First-principles data

cubic ThTl3 in Pm-3m, No. 221
functional: r²SCAN
imaginary part of the dielectric constant due to interband transitions at 0.5 eV: 58
imaginary part of the dielectric constant due to interband transitions at 0.75 eV: 45
imaginary part of the dielectric constant due to interband transitions at 1 eV: 38
imaginary part of the dielectric constant due to interband transitions at 1.25 eV: 33
imaginary part of the dielectric constant due to interband transitions at 1.5 eV: 31
imaginary part of the dielectric constant due to interband transitions at 2 eV: 16